Calculated properties

[optPBE-vdW] MnFeSn (Pnma), (001) plane strained biaxially by -3.6%: magnetic moment = 1.55 μB/atom
[TASK] CsK2MnS4 (I-42m): magnetic moment = 0.25 μB/atom
[LDA+SOC] Zr2FeZn3 (P63/mmc): magnetic moment = 0.14 μB/atom
[DFT-HSE06] PdRu7Ge4 (P-3m1): magnetic moment = 0.23 μB/atom
[BEEF-vdW] Rh4Co5Ni (P-6m2): magnetic moment = 1.06 μB/atom
[DFT-PBEsol] rutile VO2 (P42/mnm), moments aligned in the same direction: magnetic moment = 0.33 μB/atom
[HISS] MnAu2Ga (Pmmm): magnetic moment = 0.00 μB/atom
[MGGAC] HfVO4 (C2/m): magnetic moment = 0.17 μB/atom